Calculated properties

crystal; symmetry; case; method; remark; result
Ni5PdGe3; #38; -; HISS; doubtful: it relaxed to a cell whose proportions differ from the given one's by over 8%; DOS near EF (about ±0.2 eV) 0.172 states/eV per atom
Nb4Ru2Mo3; #164; -; DFT (PBEsol); -; DOS near EF (about ±0.2 eV) 0.656 states/eV per atom
MnP-type MoAs; -; +2.25% shear strain between [001] and [010]; DFT (r2SCAN); -; "DOS near EF (about ±0.2 eV) 0.543 states/eV per atom; energy relative to the unstrained structure 1.755 meV/atom; σ_shear 1.464 GPa"
TaPt2Al3; P4/mmm; -; DFT-LDA; -; DOS near EF (about ±0.2 eV) 0.397 states/eV per atom
ZrTiPd2Cu2Al2; #115; +2.25% uniaxial strain along [001], other dimensions held; DFT (r2SCAN); -; "DOS near EF (about ±0.2 eV) 0.442 states/eV per atom; energy relative to the unstrained structure 4.355 meV/atom; σ_uniaxial (tensile > 0) 4.041 GPa"
ZrV2C; Cmcm; -; DFT (r2SCAN); -; DOS near EF (about ±0.2 eV) 0.686 states/eV per atom
CoAgRu5; #160; -; DFT (PBEsol); -; "DOS near EF (about ±0.2 eV) 1.199 states/eV per atom; spin polarization near the Fermi level -6.06 %; highest spin moment of any atom 1.253 Bohr magnetons"
NiO2; Fm-3m; -; rVV10; -; "DOS near EF (about ±0.2 eV) 0.838 states/eV per atom; average Fermi velocity 2.479 10⁵ m/s; relative total energy (P-3m1 phase taken as zero) 427.1 meV/atom"
NbAuIn; #194; on the lattice of NbAuAl; DFT (PBEsol); -; "DOS near EF (about ±0.2 eV) 0.700 states/eV per atom; VRH shear modulus G 95.00 GPa; modulus of elasticity (Hill average) 254.1 GPa; elastic stiffness c11 434.8 GPa; elastic stiffness c12 260.4 GPa; elastic stiffness c13 163.3 GPa"
Y3Ru2Al; #123; on the lattice of Y3Ru2In; DFT (PBEsol); -; "DOS near EF (about ±0.2 eV) 0.559 states/eV per atom; VRH shear modulus G 39.35 GPa; modulus of elasticity (Hill average) 101.4 GPa; elastic stiffness c11 161.7 GPa; elastic stiffness c12 45.63 GPa; elastic stiffness c13 56.61 GPa"
LiZnIn2; #166; -; r2SCAN+D4; -; DOS near EF (about ±0.2 eV) 0.349 states/eV per atom
HfZr2C2; #156; -; r2SCAN-L; -; DOS near EF (about ±0.2 eV) 0.251 states/eV per atom
Pd2Pt2Al; #139; +3% uniaxial strain along [100]; hybrid DFT (HSE06); -; DOS near EF (about ±0.2 eV) 0.453 states/eV per atom
Ti5N4; I4/m; -; DFT (r2SCAN); -; DOS near EF (about ±0.2 eV) 0.536 states/eV per atom
Mg3AlSn4; #47; -; DFT (r2SCAN); -; DOS near EF (about ±0.2 eV) 0.396 states/eV per atom
Sn5C4O; #71; -1.5% biaxial strain in the (001) plane; DFT (PBEsol); -; "DOS near EF (about ±0.2 eV) 0.136 states/eV per atom; energy relative to the unstrained structure 6.134 meV/atom; average in-plane stress (σxx + σyy)/2 (tensile > 0) -4.939 GPa"
Mg4ScAg5; #123; -; DFT (r2SCAN); -; DOS near EF (about ±0.2 eV) 0.386 states/eV per atom
Au2CuIn; #225; -; hybrid DFT (HSE06); -; "DOS near EF (about ±0.2 eV) 0.221 states/eV per atom; average Fermi velocity 15.88 10⁵ m/s"
TaCo4Au; #216; spins alternating (001) planes; HSEsol; -; "DOS near EF (about ±0.2 eV) 0.400 states/eV per atom; highest spin moment of any atom 1.507 Bohr magnetons"
In2Ga2N3As; P3m1; +0.8% uniaxial strain along [0001]; DFT (PBEsol); -; "DOS near EF (about ±0.2 eV) 0.098 states/eV per atom; energy relative to the unstrained structure 0.494 meV/atom; σ_uniaxial (tensile > 0) 1.317 GPa"
monteponite (CdO); -; -1.6% biaxial strain in the (001) plane; DFT (r2SCAN); -; "DOS near EF (about ±0.2 eV) 0.037 states/eV per atom; energy relative to the unstrained structure 5.254 meV/atom; average in-plane stress (σxx + σyy)/2 (tensile > 0) -4.073 GPa"
Sc2FeRu3C2P2; Cm; +1.6% biaxial strain in the (100) plane; DFT (PBEsol); -; "DOS near EF (about ±0.2 eV) 0.394 states/eV per atom; energy relative to the unstrained structure 5.257 meV/atom; average in-plane stress (σxx + σyy)/2 (tensile > 0) 4.211 GPa"
CrSi; #198; -4.5% uniaxial strain along [110]; DFT (PBEsol); -; "DOS near EF (about ±0.2 eV) 1.047 states/eV per atom; energy relative to the unstrained structure 27.68 meV/atom; σ_uniaxial (tensile > 0) -16.51 GPa"
Fe2WCSn; #123; -; optB86b-vdW+SOC; -; "DOS near EF (about ±0.2 eV) 0.663 states/eV per atom; highest spin moment of any atom 1.743 Bohr magnetons; largest orbital moment magnitude on any atom 0.071 Bohr magnetons"
Pt2CuAl; #47; -; DFT (PBEsol); -; "DOS near EF (about ±0.2 eV) 0.241 states/eV per atom; average Fermi velocity 8.393 10⁵ m/s; VRH shear modulus G 83.90 GPa; modulus of elasticity (Hill average) 223.4 GPa; relative total energy (P4/mmm phase taken as zero) 22.83 meV/atom; Poisson's ratio νH in the Hill approximation 0.331"
Ta7Ni; #229; +2.25% biaxial strain in the (110) plane; MGGAC; -; DOS near EF (about ±0.2 eV) 1.002 states/eV per atom
Fe3Pt5CoNi; #6; -; DFT (r2SCAN); -; "DOS near EF (about ±0.2 eV) 0.596 states/eV per atom; spin polarization near the Fermi level -46.02 %; highest spin moment of any atom 3.291 Bohr magnetons"
SrCuSn; #194; -; HSEsol; -; "DOS near EF (about ±0.2 eV) 0.555 states/eV per atom; elastic stiffness c11 69.34 GPa; elastic stiffness c12 75.32 GPa; elastic stiffness c13 28.18 GPa; elastic stiffness c33 56.95 GPa; elastic stiffness c44 26.47 GPa"
face-centered cubic Au; -; -; AM05; -; "DOS near EF (about ±0.2 eV) 0.291 states/eV per atom; average Fermi velocity 13.23 10⁵ m/s"
UNi4Zn; #216; -; r2SCAN-L; -; DOS near EF (about ±0.2 eV) 1.098 states/eV per atom
Nb2MoSe4Te2; P3m1; -; r2SCAN+rVV10; -; DOS near EF (about ±0.2 eV) 0.755 states/eV per atom
Fe4TiSi3; #123; +1% biaxial strain in the (001) plane; AM05; -; DOS near EF (about ±0.2 eV) 0.260 states/eV per atom